{"compound": "hexagonal La2O3", "space_group": "P-3m1", "system": "interstitial N atom", "method": "r²SCAN with HSE06 band edges", "remark": "a lower state may be missing; a further charge may be stable", "highest stable charge state [e]": 3}
{"compound": "reaction Rh(CH3C(O)CHC(CH2)O)(acac)2* → Rh(acac)2* + CH3C(O)CHC(CH2)O* on Rh(111) precovered with 15.9 Si per nm²", "system": "1.57 nm² cell, acac: acetylacetonate", "method": "harmonic transition-state theory on optB88-vdW//rev-vdW-DF2", "remark": "the same calculation in rev-vdW-DF2 missed its lab check on clean surfaces' barriers; the saddle has no imaginary mode on a rigid slab; the saddle is mainly another motion than the bond's breaking", "base-10 logarithm of the forward reaction rate constant in s⁻¹ at 200 °C": 11.5, "base-10 logarithm of the forward reaction rate constant in s⁻¹ at 300 °C": 11.7, "base-10 logarithm of the forward reaction rate constant in s⁻¹ at 400 °C": 11.8, "log₁₀(k_−1/s⁻¹), reverse step, per site with θ = 1 for each reacting adsorbate, T = 300 °C": -4.3}